Computed values

[r²SCAN] tetragonal As4BeGe2Mg [I-4, tetragonal]: elastic Debye temperature = 350.3 K